Computed values

amorphous SiO2 with 4.1 OH per nm², bis(ethylcyclopentadienyl)ruthenium adsorbed on a full inhibitor layer of butanoic acid (bound by nPrCOOH + OH* → C4H7O2* + H2O; 3.4 per nm²), 1.45 nm² cell by transition-state theory on optB88-vdW//r2SCAN+rVV10 (remark: not checked against measurements; one patch of a glass that a learned potential made; the slab has a lower form; with estimated vibrations) => Arrhenius activation energy of molecular desorption (250 °C) 1.05 eV, log10 of the rate constant of molecular desorption in s⁻¹ (150 °C) 5.7, log10 of the rate constant of molecular desorption in s⁻¹ (250 °C) 8.1, log10 of the rate constant of molecular desorption in s⁻¹ (350 °C) 9.7
amorphous TiO2 film surface with an areal OH density of 4.1/nm², bis(ethylcyclopentadienyl)ruthenium adsorbed on a full inhibitor layer of (dimethylamino)trimethylsilane (bound by SiMe3(NMe2) + H* → SiC3H9* + C2H7N; 3.4 per nm²), less one molecule per cell,, cell footprint 1.46 nm² by transition-state theory on optB88-vdW//r2SCAN+rVV10 (remark: not checked against measurements; one patch of a glass that a learned potential made; with estimated vibrations) => Arrhenius activation energy of molecular desorption (250 °C) 1.10 eV, log10 of the rate constant of molecular desorption in s⁻¹ (150 °C) 5.1, log10 of the rate constant of molecular desorption in s⁻¹ (250 °C) 7.7, log10 of the rate constant of molecular desorption in s⁻¹ (350 °C) 9.3
a-Si3N4 with an areal density of 4.3 per nm² for NH2 and 4.3 per nm² for NH, tricarbonyl(1,3-cyclohexadiene)ruthenium adsorbed on a full inhibitor layer of acetic acid (bound by AcOH + NH2* → C2H3O2* + NH3; 4.3 per nm²), less one molecule per cell,, cell footprint 1.16 nm² by transition-state theory on optB88-vdW//r2SCAN+rVV10 (remark: not checked against measurements; one patch of a glass that a learned potential made; the slab has a lower form; with estimated vibrations) => Arrhenius activation energy of molecular desorption (250 °C) 0.86 eV, log10 of the rate constant of molecular desorption in s⁻¹ (150 °C) 7.8, log10 of the rate constant of molecular desorption in s⁻¹ (250 °C) 9.8, log10 of the rate constant of molecular desorption in s⁻¹ (350 °C) 11.1
bare Cu(111), HfCl4 adsorbed on a full inhibitor layer of ethanethiol (bound by EtSH → C2H5S* + ½ H2; 6.1 per nm²), less one molecule per cell,, 1.48 nm² cell by transition-state theory on optB88-vdW//r2SCAN+rVV10 (remark: not checked against measurements; the inhibitors move aside, over an unknown barrier; with estimated vibrations) => Arrhenius activation energy of molecular desorption (250 °C) 1.04 eV, log10 of the rate constant of molecular desorption in s⁻¹ (150 °C) 4.5, log10 of the rate constant of molecular desorption in s⁻¹ (250 °C) 6.9, log10 of the rate constant of molecular desorption in s⁻¹ (350 °C) 8.5
AlN(0001) with 75% of the surface Al atoms bearing NH2 and 25% bearing NH3, trimethoxy(propyl)silane adsorbed, cell footprint 1.00 nm² by transition-state theory on r2SCAN+rVV10 (remark: not checked against measurements; the polar slab has an unscreened field) => Arrhenius activation energy of molecular desorption (250 °C) 0.72 eV, log10 of the prefactor of molecular desorption in s⁻¹ (250 °C) 18.2, log10 of the rate constant of molecular desorption in s⁻¹ (150 °C) 9.6, log10 of the rate constant of molecular desorption in s⁻¹ (250 °C) 11.3, log10 of the rate constant of molecular desorption in s⁻¹ (350 °C) 12.4, log10 of the rate constant of molecular desorption in s⁻¹ (450 °C) 13.1
amorphous HfO2 film surface with an areal OH density of 6.7/nm², dichlorobis(cyclopentadienyl)hafnium adsorbed on a full inhibitor layer of butanethiol (bound by BuSH + OH* → C4H9S* + H2O; 3.3 per nm²), cell footprint 1.19 nm² by transition-state theory on ωB97M-V//r2SCAN+rVV10 (remark: not checked against measurements; one patch of a glass that a learned potential made; with estimated vibrations) => Arrhenius activation energy of molecular desorption (250 °C) 0.85 eV, log10 of the rate constant of molecular desorption in s⁻¹ (150 °C) 7.4, log10 of the rate constant of molecular desorption in s⁻¹ (250 °C) 9.4, log10 of the rate constant of molecular desorption in s⁻¹ (350 °C) 10.7
bare Mo(110) slab, bis(ethylcyclopentadienyl)ruthenium adsorbed on a full inhibitor layer of 3-hexyne (bound by hexyne → C6H9* + ½ H2; 3.3 per nm²), less one molecule per cell,, cell footprint 1.54 nm² by transition-state theory on optB88-vdW//r2SCAN+rVV10 (remark: not checked against measurements; with estimated vibrations) => Arrhenius activation energy of molecular desorption (250 °C) 0.76 eV, log10 of the rate constant of molecular desorption in s⁻¹ (150 °C) 9.1, log10 of the rate constant of molecular desorption in s⁻¹ (250 °C) 10.9, log10 of the rate constant of molecular desorption in s⁻¹ (350 °C) 12.1
bare W(110) slab, tetrakis(dimethylamido)hafnium adsorbed on a full inhibitor layer of thiophene (bound by thiophene → C4H4S*; 2.7 per nm²), less one molecule per cell,, cell footprint 1.48 nm² by transition-state theory on optB88-vdW//r2SCAN+rVV10 (remark: not checked against measurements; with estimated vibrations) => Arrhenius activation energy of molecular desorption (250 °C) 1.06 eV, log10 of the rate constant of molecular desorption in s⁻¹ (150 °C) 6.5, log10 of the rate constant of molecular desorption in s⁻¹ (250 °C) 8.9, log10 of the rate constant of molecular desorption in s⁻¹ (350 °C) 10.5